Computed values

Task: estimate the derived from Berry phases for the Born charges (r2SCAN+U) result for VTiSr2O6 (space group #139).
Answer: largest principal Born charge of V 7.74 e

Q: What does r2SCAN meta-GGA give for Be2GeSiP4 (space group #82)?
A: The net moment is 0.00 μB/atom.

Q: What does r2SCAN meta-GGA give for RbNa2PO4 (space group Pmn21)?
A: The volume is 14.9 Å³/atom.

Task: estimate the r2SCAN meta-GGA result for the (010) face of molybdic anhydride (space group #40).
Answer: ionization energy 8.57 eV
In experiments on MoO3 (Pnma), the ionisation energy is 9.5 eV.

Q: What does r2SCAN meta-GGA give for NiCoMgLiGe2 (space group #25)?
A: The largest atomic moment is 1.29 μB, the magnetisation is 0.00 T, the size of the spin polarisation at Fermi level is 0.00 % and the lead of parallel spins over the best other order is -24 meV per magnetic atom.

Task: estimate the r2SCAN meta-GGA result for Sc2SeS (space group R3m) (remark: only rough, in a semimetal).
Answer: ratio of the second-greatest to the greatest of the three principal plasma energies 1

Task: estimate the r2SCAN+rVV10 result for the (11-1) face of Cs2GeTe3 (space group #12).
Answer: surface energy 0.17 J/m2

Q: What does Boltzmann equation in PET-MAD, on a structure that the potential relaxed and DFT didn't give for Ag2BeSnTe4 (space group I-42m) (temperature: 300)?
A: The share of the lattice thermal conductivity that is tunnelling between modes at 300 K by the Boltzmann equation in a learned potential is 2.05 %, the share of the heat-carrying phonons' scattering that is by four-phonon collisions at 300 K by the Boltzmann equation in a learned potential is 19.6 %, the free path beyond which half of the heat is carried at 300 K by the Boltzmann equation in a learned potential is 86.2 nm, the lattice thermal conductivity along a at 300 K by the Boltzmann equation in a learned potential is 3.19 W/(m K), the lattice thermal conductivity along b at 300 K by the Boltzmann equation in a learned potential is 3.19 W/(m K) and the lattice thermal conductivity along c at 300 K by the Boltzmann equation in a learned potential is 2.73 W/(m K).

Task: estimate the r2SCAN+U result for Ni2ZnSeO6 (space group #148) (temperature: 300) (remark: without scattering by spins).
Answer: lattice thermal conductivity in its best direction at 300 K by the Boltzmann equation in r2SCAN+U 7.72 W/(m K), mean lattice thermal conductivity with one isotope of each element at 300 K by the Boltzmann equation in r2SCAN+U 6.09 W/(m K), lattice thermal conductivity along a at 300 K by the Boltzmann equation in r2SCAN+U 7.72 W/(m K), lattice thermal conductivity along b at 300 K by the Boltzmann equation in r2SCAN+U 7.72 W/(m K) and lattice thermal conductivity along c at 300 K by the Boltzmann equation in r2SCAN+U 2.51 W/(m K)

Q: What does r2SCAN meta-GGA give for PbNiCe (space group #216) (temperature: 300)?
A: The lattice thermal conductivity in its best direction at 300 K by the Boltzmann equation in r2SCAN is 7.31 W/(m K), the mean lattice thermal conductivity with one isotope of each element at 300 K by the Boltzmann equation in r2SCAN is 7.36 W/(m K), the share of the heat-carrying phonons' scattering that is by four-phonon collisions at 300 K by the Boltzmann equation in r2SCAN is 9.5 %, the free path beyond which half of the heat is carried at 300 K by the Boltzmann equation in r2SCAN is 36.0 nm, the lattice thermal conductivity along a at 300 K by the Boltzmann equation in r2SCAN is 7.31 W/(m K) and the lattice thermal conductivity along b at 300 K by the Boltzmann equation in r2SCAN is 7.31 W/(m K).

Task: estimate the r2SCAN meta-GGA result for AlGa4 (space group #87).
Answer: volume 17.3 Å³/atom

Task: estimate the r2SCAN+U result for V2TiO7 (space group #148).
Answer: energy of formation -2.61 eV/atom

Q: What does r2SCAN meta-GGA give for the (102) face of Al3GaAs4 (space group #121)?
A: The surface energy is 0.82 J/m2.

Task: estimate the DD-r2SCANH with spin-orbit coupling result for ScCuSi2As4 (space group I-4).
Answer: excess of the least direct gap over the band gap by DD-r2SCANH 0.26 eV

Task: estimate the r2SCAN meta-GGA result for Ni2BeSi2 (space group P-3m1).
Answer: resistivity at 300 K of a square wire 8 nm wide in r2SCAN 21.9 μΩ cm

Q: What does DFT (PBEsol) give for ZnZr3 (space group #123)?
A: The density is 6.95 g/cm³, the energy above competing phases is 25 meV/atom and the states at Fermi level is 1.01 per eV per atom.

Q: What does Boltzmann transport with scattering in proportion to the density of states (r2SCAN's bands fitted to HSE06's, with spin-orbit coupling) give for Sn3Ge (space group #115)?
A: The Seebeck coefficient without doping at 300 K, with scattering in proportion to the density of states is -24 μV/K, the Seebeck coefficient with 10²⁰ electrons per cm³ at 300 K, with scattering in proportion to the density of states is -19 μV/K and the Seebeck coefficient with 10²⁰ holes per cm³ at 300 K, with scattering in proportion to the density of states is 5 μV/K.

Q: What does r2SCAN+rVV10 give for AlIn18Zn5O5N19 (space group #6)?
A: The shear modulus is 52 GPa and the Young's modulus is 140 GPa.

Task: estimate the r2SCAN+rVV10 result for the (211) face of GaAgK2H6 (space group #225).
Answer: surface energy 0.36 J/m2

Task: estimate the r2SCAN meta-GGA result for Be3ZnTe4 (space group #24).
Answer: energy of formation -0.48 eV/atom

Q: What does the Boltzmann equation for a metal (r2SCAN, scaled by Ziman's formula, with PBEsol's spin-orbit correction) give for Re2NbTa2 (space group #139) (spin-orbit: if heavy)?
A: The phonon-limited resistivity at 77 K by Ziman's formula in r2SCAN, with any correction for spin-orbit coupling is 0.62 μΩ cm.

Task: estimate the r2SCAN meta-GGA result for lanthanum orthotantalate (space group #33).
Answer: shear modulus 70 GPa and Young's modulus 182 GPa

Q: What does r2SCAN meta-GGA give for Tc3N (space group P63/mmc)?
A: The energy of formation is -0.15 eV/atom.

Task: estimate the Boltzmann equation in r2SCAN+rVV10 result for PtNiSe2Br2 (space group #164) (temperature: 300).
Answer: mean width of the phonons, as a share of their frequency, in r2SCAN with dispersion forces at 300 K 0.8 % and share of the lattice thermal conductivity that is tunnelling between modes at 300 K by the Boltzmann equation in r2SCAN 0.38 %